* SrMgGa$_2$ [No. 62]: r2SCAN meta-GGA small-sphere absorption in water over the 400–700 nm range 16 μm²/μm³, small-sphere absorption in water over the 700–1350 nm range 7.4 μm²/μm³
* Hf$_2$TiNbC$_4$ [No. 10]: r2SCAN meta-GGA small-sphere absorption in water over the 400–700 nm range 10 μm²/μm³, small-sphere absorption in water over the 700–1350 nm range 10 μm²/μm³
* ordered Sr$_{0.5}$Ca$_{0.5}$Ga$_2$ [No. 44]: r2SCAN meta-GGA small-sphere absorption in water over the 400–700 nm range 9.4 μm²/μm³, small-sphere absorption in water over the 700–1350 nm range 3.5 μm²/μm³
* GdIrCu [No. 74]: r2SCAN meta-GGA small-sphere absorption in water over the 400–700 nm range 13 μm²/μm³, small-sphere absorption in water over the 700–1350 nm range 4.3 μm²/μm³
* Ta$_2$Ga [No. 140]: r2SCAN meta-GGA small-sphere absorption in water over the 400–700 nm range 11 μm²/μm³, small-sphere absorption in water over the 700–1350 nm range 4.9 μm²/μm³
* Ta2Co3Si [P63/mmc]: r2SCAN meta-GGA small-sphere absorption in water over the 400–700 nm range 11 μm²/μm³, small-sphere absorption in water over the 700–1350 nm range 4.4 μm²/μm³
* LaAg$_6$Sn$_6$ [No. 71]: r2SCAN meta-GGA small-sphere absorption in water over the 400–700 nm range 13 μm²/μm³, small-sphere absorption in water over the 700–1350 nm range 3.6 μm²/μm³
* SrRh3Si7 [R-3c]: r2SCAN meta-GGA small-sphere absorption in water over the 400–700 nm range 9.2 μm²/μm³, small-sphere absorption in water over the 700–1350 nm range 3.8 μm²/μm³
* Sc6C2S [P-31m]: r2SCAN meta-GGA small-sphere absorption in water over the 400–700 nm range 18 μm²/μm³, small-sphere absorption in water over the 700–1350 nm range 9.3 μm²/μm³
* Pd$_{12}$Au$_3$Sn [No. 123]: r2SCAN meta-GGA small-sphere absorption in water over the 400–700 nm range 19 μm²/μm³, small-sphere absorption in water over the 700–1350 nm range 4.0 μm²/μm³
* La$_5$Rh$_3$In$_2$ [No. 199]: r2SCAN meta-GGA small-sphere absorption in water over the 400–700 nm range 13 μm²/μm³, small-sphere absorption in water over the 700–1350 nm range 6.9 μm²/μm³
* Ag$_2$AuGeSe$_4$ [No. 82]: r²SCAN+rVV10 small-sphere absorption in water over the 400–700 nm range 10 μm²/μm³, small-sphere absorption in water over the 700–1350 nm range 12 μm²/μm³
* Mg$_2$Ga$_4$Al [No. 139]: r2SCAN meta-GGA small-sphere absorption in water over the 400–700 nm range 7.1 μm²/μm³, small-sphere absorption in water over the 700–1350 nm range 3.0 μm²/μm³
* SrIr4Sn6 [I-42m]: r2SCAN meta-GGA small-sphere absorption in water over the 400–700 nm range 7.7 μm²/μm³, small-sphere absorption in water over the 700–1350 nm range 4.2 μm²/μm³
* Pd$_2$ZrTe$_3$ [No. 11]: r²SCAN+rVV10 small-sphere absorption in water over the 400–700 nm range 11 μm²/μm³, small-sphere absorption in water over the 700–1350 nm range 11 μm²/μm³
* SrCaGaSn [No. 38]: r2SCAN meta-GGA small-sphere absorption in water over the 400–700 nm range 15 μm²/μm³, small-sphere absorption in water over the 700–1350 nm range 5.1 μm²/μm³
* Pd3Au12Zn [P4/mmm]: r2SCAN meta-GGA small-sphere absorption in water over the 400–700 nm range 24 μm²/μm³, small-sphere absorption in water over the 700–1350 nm range 4.0 μm²/μm³
* Y$_2$PtAuAl$_4$ [No. 38]: r2SCAN meta-GGA small-sphere absorption in water over the 400–700 nm range 14 μm²/μm³, small-sphere absorption in water over the 700–1350 nm range 4.2 μm²/μm³
* Y5MgSe6 [C2/m]: r2SCAN meta-GGA small-sphere absorption in water over the 400–700 nm range 44 μm²/μm³, small-sphere absorption in water over the 700–1350 nm range 7.9 μm²/μm³
* SmNiZn [P-62m]: r2SCAN meta-GGA small-sphere absorption in water over the 400–700 nm range 16 μm²/μm³, small-sphere absorption in water over the 700–1350 nm range 5.3 μm²/μm³
* Ni2NbAl [P63/mmc]: r2SCAN meta-GGA small-sphere absorption in water over the 400–700 nm range 8.7 μm²/μm³, small-sphere absorption in water over the 700–1350 nm range 3.0 μm²/μm³
* MnCoB [No. 69]: r2SCAN meta-GGA small-sphere absorption in water over the 400–700 nm range 12 μm²/μm³, small-sphere absorption in water over the 700–1350 nm range 4.6 μm²/μm³
* La$_2$IrPdZn [No. 129]: r2SCAN meta-GGA small-sphere absorption in water over the 400–700 nm range 16 μm²/μm³, small-sphere absorption in water over the 700–1350 nm range 5.2 μm²/μm³
* ScZn$_3$ [No. 62]: r2SCAN meta-GGA small-sphere absorption in water over the 400–700 nm range 17 μm²/μm³, small-sphere absorption in water over the 700–1350 nm range 4.7 μm²/μm³